Pt3TeS2Se3, sheet, -2% biaxial strain in its plane / LDA / E<sub>vac</sub> − E<sub>VBM</sub> 5.68 eV
As<sub>4</sub>Se<sub>4</sub>BrClI<sub>2</sub>, 2D form, +2.25% uniaxial strain along a shortest lattice vector / TPSS / E<sub>vac</sub> − E<sub>VBM</sub> 5.41 eV